Simulation summary

Ni(PF3) on nickel-terminated δ-Ni2Si(100) (axes b < a < c) with a pre-existing PF3 coverage of 1.9 per nm² (in-plane cell area 1.05 nm²) was studied in r2SCAN+rVV10//rev-vdW-DF2 (remark: the same calculation in rev-vdW-DF2 missed its lab check on clean surfaces), where its formation energy (against Ni(s), HF(g), PH3(g) and H2(g)) equals -3.20 eV and its change in adsorption energy from the clean surface (positive if weaker) equals -0.02 eV.
adsorbed CH2OH on Ru(10-15) with preadsorbed C2H5 at 5.9 per nm² (in-plane cell area 1.35 nm²) was studied in RPBE//rev-vdW-DF2 (remark: the same calculation in rev-vdW-DF2 missed its lab check on clean surfaces; the layer rearranges into a higher form than its reference, and a lower one may exist; the layer has a lower arrangement that the search missed; the search may have missed a lower arrangement of the layer), where its formation energy (against CH4(g), H2O(g) and H2(g)) equals 2.70 eV and its change in adsorption energy from the clean surface (positive if weaker) equals 1.55 eV.
O_i near the SiO2/GaN interfaces (polar faces of GaN) (6.2 Å into the amorphous SiO2 from interface 1, the Ga face, (0001), of GaN against SiO2, bonded to 1 O + 1 Si at charge +1, bonded to 1 Ga + 1 Si at charge -2, Fermi level at the VBM of GaN, against O2 molecules) was studied in hybrid DFT (HSE06) (remark: one site in one model; not checked against measurements), where its formation energy (charge 0) equals 1.72 eV.
Within optB88-vdW//rev-vdW-DF2, adsorbed CH2 on Ir(100) (remark: the same calculation in rev-vdW-DF2 missed its lab check) is found to have a formation energy (against CH4(g) and H2(g)) of 0.35 eV.
Within DFT (r2SCAN), a near-interface Si vacancy in Si2N2O/Si(001) (0.9 Å into the Si from interface 2, at a site bonded to 1 N + 1 O + 2 Si, Fermi level at the VBM of Si, against Si) (remark: one site in one model; includes a wider rearrangement of the stack; not checked against measurements) is found to have a formation energy (charge -2) of 4.15 eV.
interstitial H near the interface of SiO2 on relaxed Si0.25Ge0.75(001) (0.6 Å into the Si0.25Ge0.75 from interface 2, bonded to 2 Si at charge +1, bonded to 1 Si at charge -1, Fermi level at the VBM of Si0.25Ge0.75, against H2 molecules) was studied in HISS (remark: one site in one model; not checked against measurements), where its formation energy (charge +1) equals 0.75 eV.
Within optB88-vdW//rev-vdW-DF2, BH2* on F-precovered Rh(111), 11.9 F nm⁻² (in-plane cell area 1.01 nm²) (remark: the same calculation in rev-vdW-DF2 missed its lab check on clean surfaces) is found to have a formation energy (against BH3(g) and H2(g)) of -0.89 eV and a change in adsorption energy from the clean surface (positive if weaker) of 1.22 eV.
SiHI2 adsorbed on Ni/Si-terminated NiSi(111) precovered with 0.6 iPr-dad per nm² (1.54 nm² cell, iPr-dad: 1,4-diisopropyl-1,4-diazabutadiene) was studied in r2SCAN+rVV10//rev-vdW-DF2 (remark: the same calculation in rev-vdW-DF2 missed its lab check on clean surfaces), where its formation energy (against HI(g), SiH4(g) and H2(g)) equals -2.94 eV.
SiH3SiHSiH3(ads) on TiSi2(111) (C54 phase, Si-terminated, precovered with C6H6 at 1.7 × 10¹⁴ cm⁻²) (in-plane cell area 1.82 nm²) was studied in r2SCAN+rVV10//rev-vdW-DF2 (remark: the same calculation in rev-vdW-DF2 missed its lab check on clean surfaces; an adsorbate has partly split), where its formation energy (against SiH4(g) and H2(g)) equals -0.71 eV.
NiCl(ads) on NiSi2(111) with Si termination and a precoverage of 15.6 Si/nm² (in-plane cell area 1.15 nm²) was studied in rev-vdW-DF2 (remark: this method missed its lab check on clean surfaces; an adsorbed state may be short-lived), where its formation energy (against Ni(s), HCl(g) and H2(g)) equals -0.97 eV and its change in adsorption energy from the clean surface (positive if weaker) equals 0.38 eV.
Within hybrid DFT (HSE06), interstitial H near the interface of SiO2 on Si(001) (2.7 Å into the amorphous SiO2 from interface 1, bonded to 1 O at charge +1, bonded to 1 Si at charge -1, Fermi level at the VBM of Si, against H2 molecules) (remark: one site in one model; not checked against measurements) is found to have a formation energy (charge 0) of 2.47 eV and a formation energy (charge -1) of 3.00 eV.
Ga on Si's site near the interface of amorphous SiO2 on amorphous InGaZnO4 (1.8 Å into the amorphous SiO2 from interface 2, at a site bonded to 4 O, Fermi level at the VBM of amorphous InGaZnO4, against α-Ga and Si) was studied in HISS (remark: one site in one model; not converged with the cell's size; a hybrid's energy for a metal is a doubtful reference; not checked against measurements), where its formation energy (charge +1) equals 3.89 eV, its formation energy (charge 0) equals 5.33 eV and its formation energy (charge -1) equals 6.61 eV.
Within HSE06+D3(BJ), a vacant O site near the amorphous HfO2/monolayer MoS2 interface (depth 4.3 Å in a-HfO2 from interface 2, 4-fold Hf-coordinated site, E_F = E_V(1L-MoS2), O2 molecule as reference) (remark: one site in one model; not checked against measurements) is found to have a formation energy (charge +1) of 2.77 eV.
hydrogen interstitial close to the amorphous La2O3/amorphous HfO2 interface (2.6 Å into a-HfO2 from interface 1, q = +1: 1 O neighbors, q = -1: 1 Hf + 2 La neighbors, E_F = E_VBM(a-La2O3), H2 molecule reference) was studied in HISS (remark: one site in one model; the H stays a proton, with its electrons on the stack's own atoms; a charge may be bound only by the small cell; not checked against measurements), where its formation energy (charge 0) equals 1.80 eV.
Within HSE06+D3(BJ), an O vacancy near the interface of amorphous HfO2 on monolayer WSe2 (6.3 Å into the amorphous HfO2 from interface 1, at a site bonded to 3 Hf, Fermi level at the VBM of monolayer WSe2, against O2 molecules) (remark: one site in one model; a nearby site is lower; a lower state of another sort isn't counted; includes a wider rearrangement of the stack; not converged with the cell's size; a lower structure may be missing; not checked against measurements) is found to have a formation energy (charge +2) of 2.28 eV.
Within RPBE//rev-vdW-DF2, adsorbed CH3O on Mo(110) with preadsorbed (CH3)3CN at 2.9 per nm² (in-plane cell area 1.75 nm²) (remark: the same calculation in rev-vdW-DF2 missed its lab check on clean surfaces) is found to have a formation energy (against CH4(g), H2O(g) and H2(g)) of 1.05 eV.
Within RPBE on r2SCAN geometries, a neutral Zr-site vacancy (VZr) in ZrC (space group Fm-3m) (remark: not checked against measurements; a lower resting form isn't counted; the vacancy reconstructs) is found to have a formation energy (against bulk Zr) of 7.50 eV.
SiH3SiHSiH3 adsorbed on Si-terminated Mo3Si(110) precovered with 3.0 CO per nm² (1.35 nm² cell) was studied in rev-vdW-DF2 (remark: this method missed its lab check on clean surfaces; an adsorbate has partly split), where its formation energy (against SiH4(g) and H2(g)) equals -2.11 eV and its change in adsorption energy from the clean surface (positive if weaker) equals -0.01 eV.
Within HISS, nitrogen interstitial close to the amorphous HfO2/amorphous InGaZn4O7 interface (0.6 Å into the amorphous HfO2 from interface 2, bonded to 3 O at charge +5, bonded to 1 Hf + 1 In + 1 O + 1 Zn at charge -1, Fermi level at the VBM of amorphous InGaZn4O7, against N2 molecules) (remark: one site in one model; its depth differs with its charge; not checked against measurements) is found to have a formation energy (charge +2) of -2.10 eV.
O_i near the SiO2/Al0.25Ga0.75N interfaces (polar faces of Al0.25Ga0.75N) (0.5 Å into the amorphous SiO2 from interface 2, the N face, (000-1), of Al0.25Ga0.75N against SiO2, bonded to 1 Ga + 1 Si at charge +2, bonded to 1 Ga + 1 Si at charge -2, Fermi level at the VBM of Al0.25Ga0.75N, against O2 molecules) was studied in HISS (remark: one site in one model; includes a wider rearrangement of the stack; the defect moves or rebonds away from this site; not converged with the cell's size; not checked against measurements), where its formation energy (charge +2) equals -1.87 eV.
Within DFT (r2SCAN), Al2O3/GaN(0001) with Al_Ga near the interface (3.5 Å into the GaN from interface 1, the Ga face, (0001), of GaN against Al2O3, at a site bonded to 4 N, Fermi level at the VBM of GaN, against fcc Al and α-Ga) (remark: one site in one model; not checked against measurements) is found to have a formation energy (charge 0) of -1.89 eV.
Within hybrid DFT (HSE06), the oxygen vacancy near the interface between amorphous Al2O3 and ZnO(11-20) (a-Al2O3, distance to interface 1: 1.7 Å, site coordination: 3 Al, E_F = E_VBM(ZnO), reference: O2 molecule) (remark: one site in one model; not checked against measurements) is found to have a formation energy (charge +1) of 3.34 eV and a formation energy (charge 0) of 6.11 eV.
Within rev-vdW-DF2, CH3CH2CHC/HfSi(210) (Si termination, lattice parameters b < c < a) (remark: this method missed its lab check) is found to have a formation energy (against CH4(g) and H2(g)) of 3.09 eV.
interstitial H near the interface of amorphous SiO2 on β-Ga2O3(-201) (5.9 Å into the amorphous SiO2 from interface 2, bonded to 1 O at charge +1, bonded to 1 Si at charge -1, Fermi level at the VBM of β-Ga2O3, against H2 molecules) was studied in HISS (remark: one site in one model; includes a wider rearrangement of the stack; not converged with the cell's size; not checked against measurements), where its formation energy (charge -1) equals 4.62 eV.